First-principles data

* the reaction Ir(EtCp)(chd)* → Ir(cyclo[C(CH2CH2)CHCHCHCH])(chd)* + H* on Ir(100), chd: 1,3-cyclohexadiene: harmonic transition-state theory on r2SCAN+rVV10//rev-vdW-DF2 (remark: the same calculation in rev-vdW-DF2 missed its lab check on barriers) log10 of the fraction of gas-phase collisions with the surface that lead to reaction at 300 °C 0.0
* monoclinic gallium sesquioxide, substitutional Cl on the O site neighboring substitutional Fe on the Ga site, charge +1, spin 5/2, on the O site with 3 Ga at a mean 1.91 Å and the Ga site with 6 O at a mean 2.00 Å, about C1 symmetry, nucleus: Fe with 5 O at 1.93 to 2.13 Å and 1 Cl at 2.40 Å, part of the defect and with the most spin: DD-PBE0 on HSE06 geometries spin density integrated over the atom's Voronoi cell 4.289 electrons
* hafnium(IV) oxide in Pca2_1, brittle cleavage parallel to the (010) crystallographic plane, polar orthorhombic structure, axes b < c < a, with a stepped cut in a cell of 5.24 × 10.10 Å: r2SCAN meta-GGA (remark: not checked against measurements) work of cleavage into two relaxed surfaces with the energetically most favourable structure found at the r2SCAN level 3.79 J/m^2
* amorphous In-Ga-O with In:Ga = 3:1, In atom (with a share of the trapped electrons; neighbours O at 2.10, 2.15 and 2.21 Å; nearest metal In at 3.07 Å; 2.59 Å from the defect) at interstitial H (charge -1; as a hydroxyl; nearest metals In at 2.6 Å, In at 2.6 Å, In at 2.9 Å, In at 3.2 Å and In at 3.5 Å): LAK on r2SCAN geometries (remark: such values missed their lab check, which had only other elements; a learned potential made the glass; metals trap two of the electrons, and in HSE06 such forms are almost never as stable as charge +1; the sign means little, as η is near 1) ¹¹⁵In NQCC (C_Q) -251 MHz, asymmetry parameter of the nuclear quadrupole interaction 0.87
* diffusion of the interstitial H along the Σ9 (221)[1-10] symmetric tilt grain boundary in fluorite CoSi2: r2SCAN meta-GGA (remark: not checked against measurements) E_seg relative to the same defect in bulk CoSi2 (negative = bound) -0.70 eV
* surface reaction Hf(HBr)NBr2_ads → HfNBr2_ads + HBr_ads at the Hf/N-terminated (100) surface of HfN: RPBE//rev-vdW-DF2 (remark: freeing the products takes more than this barrier; a reactant or product has no intact minimum) ETS − EIS, with the adsorbed reactant as initial state 0.01 eV
* corundum (aluminum(III) oxide), substitutional C on the Al site neighboring substitutional Ga on the Al site, charge 0, spin 1/2, about C1 symmetry, nucleus: O with 4 Al at 1.84 to 1.97 Å, 2.56 Å from the atom with the most spin: r2SCAN on HSE06 geometries (remark: this charge is never the stable one; in a test radical the isotropic part was over 25% off the all-electron value) ¹⁷O A_iso -9.00 MHz, anisotropic ¹⁷O hyperfine coupling constant b (A∥ = a + 2b) -3.21 MHz
* amorphous Ga-Zn oxide (Ga:Zn = 5:1), O atom (bonded to 2 Ga and 1 Zn; 3.34 Å from the defect) at an O vacancy (charge +2; the missing O was bonded to 3 Ga; nearest metals Ga at 2.2 Å, Ga at 2.5 Å, Ga at 2.6 Å, Ga at 3.1 Å and Zn at 3.1 Å): HSE06 on r2SCAN geometries (remark: such values missed their lab check; a learned potential made the glass) ¹⁷O quadrupolar coupling constant C_Q 5.68 MHz